DFT results

| Compound | Space group | System | Method | Remark | Ideal strength in tension (first peak of the true stress vs. strain curve) [GPa] | Nominal tensile strain at the stress maximum [%] | Relative change in ideal tensile strength (ITS) compared with the undoped material [%] |
|---|---|---|---|---|---|---|---|
| W | No. 229 | ordered substitutional alloy with Ti occupying 1/16 of the W sites, charge-neutral W15Ti cell with Pm-3m symmetry, uniaxial tensile loading along [100], all other stress components relaxed to zero | RPBE | not checked against measurements; earlier instabilities weren't tested | 28.6 | 16.1 | 4.3 |
| Cu | No. 225 | ordered substitutional alloy with Te occupying 1/16 of the Cu sites, Cu15Te, no net charge, symmetry Im-3m, stretched along [110], other stresses zero | PBEsol | not checked against measurements; earlier instabilities weren't tested | 3.91 | 7.5 | -31.1 |